{"compound": "FeIr3Ni2Si3", "space_group": "P3m1", "method": "rSCAN", "remark": "doubtful: it includes the strain energy of another functional's geometry", "heat of formation [eV/atom]": -0.2}
{"compound": "K₆TiMnO₇", "space_group": "Pc, #7", "method": "PBE+U", "net magnetic moment μ [μ_B/atom]": 0.2}